[r2SCAN on HSE06 geometries] 4H-carborundum in P63mc, silicon-site vanadium complexed with silicon-site magnesium, 4H polytype, charge 0, spin 1/2, on the hexagonal site of Si and the quasi-cubic site of Si, about C1 symmetry, nucleus: Si with 4 C at 1.86 to 1.89 Å, 1.86 Å from the atom with the most spin: Voronoi spin population of the atom = 0.001 electrons
[PBEsol on HSE06 geometries] baddeleyite-type hafnium dioxide, hafnium-site titanium complexed with hafnium-site scandium, charge 0, spin 1/2, about C1 symmetry, nucleus: Sc with 7 O at 2.12 to 2.32 Å, part of the defect, 2.19 Å from the atom with the most spin (remark: a lower, rearranged state exists): Voronoi spin population of the atom = -0.008 electrons
[DD-PBE0 on HSE06 geometries] elemental silicon-I, zinc substitutional complexed with a selenium substitutional, charge +1, spin 1/2, about Cs symmetry, nucleus: Si with 4 Si at 2.36 to 2.37 Å, 3.82 Å from the atom with the most spin, mean of 2 alike (remark: probably depends on the cell's size): Voronoi spin population of the atom = 0.026 electrons
[PBEsol on HSE06 geometries] monoclinic zirconium oxide in P21/c, vacancy on the oxygen sublattice complexed with zirconium-site scandium, charge 0, spin 1/2, on the O site with 3 Zr at a mean 2.09 Å, about C1 symmetry, nucleus: Zr with 7 O at 2.06 to 2.27 Å, 3.4 Å from the atom with the most spin: Voronoi spin population of the atom = 0.009 electrons
[r2SCAN on HSE06 geometries] zincblende gallium(III) phosphide, gallium-site antimony, charge -1, spin 1/2, about C3v symmetry, nucleus: Ga with 4 P at 2.35 to 2.37 Å, 3.29 Å from the atom with the most spin, mean of 3 alike: Voronoi spin population of the atom = 0.016 electrons
[PBEsol on HSE06 geometries] hafnium zirconate in Pc, hafnium-site tungsten complexed with hafnium-site strontium, polar orthorhombic phase, Hf and Zr in alternate (001) planes, charge -2, spin 1, about C1 symmetry, nucleus: Hf with 7 O at 2.04 to 2.24 Å, 3.47 Å from the atom with the most spin: Voronoi spin population of the atom = 0.007 electrons